Calculated properties

amorphous InGaZnO4 of low density (4.75 g/cm³), In atom (bonded to 5 O at 2.05 to 2.60 Å), defect-free, quenched sample 7 | r2SCAN with semicore states (remark: such values missed their lab check, which had only other elements; a learned potential made the glass) | ¹¹⁵In NQCC (C_Q) -155 MHz
dissociation of gaseous TeCl(NCO) into TeCl and NCO | PBE0-D3(BJ)//ωB97X-D3(BJ) (remark: not checked against measurements) | bond cleavage energy at 0 K 2.49 eV